{"compound": "paired Nb_Mo and Cl_S substitutionals at adjacent sites in free-standing monolayer 2H-MoS₂", "method": "r2SCAN+rVV10", "remark": "not checked against measurements", "formation energy when neutral (from bcc Nb, Cl2 gas, bcc Mo and α-S) [eV]": -1.13}
{"compound": "bare tetragonal SrTiO3(001), SrO-ended", "system": "ordered monolayer of the amine C4H11N (R-NH2 → RNH2*, R = butyl), 4.95 × 10¹⁴ molecules/cm², 3 per cell", "method": "r2SCAN+rVV10 on rev-vdW-DF2 geometries", "remark": "not checked against measurements", "reaction energy per molecule (from the uncoated surface and the gas, negative if favourable) [eV]": -1.07}
{"compound": "Mo vacancy near the amorphous SiO₂/monolayer MoS₂ interface", "system": "monolayer MoS₂ side of interface 2, 3.1 Å in, site with 6 S neighbours", "method": "HSE06+D3(BJ)", "remark": "one site in one model; this method missed its lab check", "isotropic Mo-95 hyperfine coupling of the atom with the most spin (charge state +1) [MHz]": 16.2}
{"compound": "beta-Si₃N₄", "system": "N-site Se, charge -2, spin 1/2, on the N site with 3 Si at a mean 1.74 Å, about C1 symmetry, nucleus: Si with 4 N at 1.69 to 1.75 Å, 5.53 Å from the atom with the most spin", "method": "DD-PBE0 on HSE06 geometries", "remark": "this charge is never the stable one", "net spin on the atom (in its Voronoi cell) [electrons]": 0.005}
{"compound": "HF attack in aqueous solution that breaks the Si–Si bond of the silicon model compound SiH₃-SiH₃", "system": "no further explicit solvent waters, etchant at 1 M, direct pathway, no adduct", "method": "r2SCAN-D4/SMD//B3LYP-D4", "remark": "this method missed its lab check; the change with temperature is unreliable", "log10 of the Eyring rate per bond in s⁻¹ (80 °C, 1 mol/L of etchant)": -13.3}
{"compound": "interstitial O at the Σ5 (310)[001] symmetric tilt grain boundary in θ-CuAl2", "system": "solute concentration per unit boundary area: 1.1 nm⁻²", "method": "DFT (r2SCAN)", "remark": "not checked against measurements; may include another fault beside the boundary", "segregation energy from the same sort of site in bulk CuAl2 (negative if bound) (most stable site) [eV]": -0.18}
{"compound": "the aqueous cleavage of the Zr-N bond of Zr(OH)3-NHZr(OH)3 (a cluster model of the oxidised surface of a nitride of Zr) by HF2⁻", "system": "3 further explicit waters, etchant at 1 mol/L, a path on which the metal first binds the new group", "method": "ωB97M-V/C-PCM//B3LYP-D4", "remark": "this method missed its lab check; includes the metal's uptake of water; the metal may hold too few waters; forms with a further bridge, which can be much lower, were left out", "Gibbs energy of the reactant complex relative to the separated reactants (25 °C) [kJ/mol]": -178.8, "Gibbs energy of the first transition state relative to the separated reactants (Zr-F forms, 25 °C) [kJ/mol]": -162.0, "Gibbs energy of the first intermediate relative to the separated reactants (with the bond whole and a new group other than water on the metal, 25 °C) [kJ/mol]": -238.1, "Gibbs energy of the second transition state relative to the separated reactants (Zr-F forms, 25 °C) [kJ/mol]": -212.1, "Gibbs energy of the second intermediate relative to the separated reactants (with the bond whole and a new group other than water on the metal, 25 °C) [kJ/mol]": -289.1, "Gibbs energy of the third transition state relative to the separated reactants (Zr-N breaks, 25 °C) [kJ/mol]": -212.9}
{"compound": "bare Cu(111)", "system": "C atom (bonded to 3 H and N; one of 8 alike) of intact adsorbed Ge(NMe2)4, coverage 1.14 per nm²", "method": "r2SCAN ΔSCF on r2SCAN+rVV10 geometries", "remark": "not checked against measurements", "initial-state part of the C 1s shift (relative to C bonded to 3 H and N in gaseous Ge(NMe2)4, after adding the adsorbate-free surface's work function) [eV]": 1.86}
{"compound": "monoclinic ZrO₂", "system": "O self-interstitial, spin state with total moment 1 μB for defect charge -1 and 0 μB for defect charge -2", "method": "HISS", "remark": "one charge is never the lowest (negative U); such values missed their lab check", "relaxation energy (charge -1, from the geometry of charge -2) [eV]": 1.72, "Huang Rhys factor (charge -1, from the geometry of charge -2)": 48, "effective phonon energy (charge -1, along the -1/-2 configuration coordinate) [meV]": 32, "relaxation energy (charge -2, from the geometry of charge -1) [eV]": 2.00, "Huang Rhys factor (charge -2, from the geometry of charge -1)": 53, "effective phonon energy (charge -2, along the -1/-2 configuration coordinate) [meV]": 35}
{"compound": "GaN, layered hexagonal, buckling suppressed by constraint, cation-site dopants Ca (4.17%) and Ge (4.17%)", "system": "unstressed, disorder represented by a single Ga₄₄Ca₂Ge₂N₄₈ quasirandom cell", "method": "r2SCAN+rVV10", "effective coordination number of N": 3.6, "mean bond length of N [Å]": 1.951}
{"compound": "A-La₂O₃", "system": "La-site Fe, charge 0, spin 5/2, about C3v symmetry, nucleus: O with 1 Fe at 1.93 Å and 3 La at 2.37 Å, 1.93 Å from the atom with the most spin", "method": "hybrid DFT (HSE06)", "principal ¹⁷O hyperfine value (smallest in size) [MHz]": -9.15, "principal ¹⁷O hyperfine value (middle in size) [MHz]": -9.15, "principal ¹⁷O hyperfine value (largest in size) [MHz]": -17.9, "core-polarization part of the isotropic ¹⁷O hyperfine coupling [MHz]": 5.29}
{"compound": "amorphous InGaO_x (In/Ga = 1/5)", "system": "Ga atom (bonded to 4 O; 3.34 Å from the defect) at interstitial H (charge -1; as a hydroxyl; nearest metals Ga at 2.3 Å, Ga at 2.5 Å, Ga at 2.6 Å, Ga at 2.7 Å and Ga at 2.7 Å)", "method": "HSE06 on r2SCAN geometries", "remark": "such values missed their lab check; a learned potential made the glass; metals trap two of the electrons, and in HSE06 such forms are almost never as stable as charge +1; includes a lasting rearrangement of the glass", "quadrupole coupling C_Q of ⁷¹Ga [MHz]": 17.6}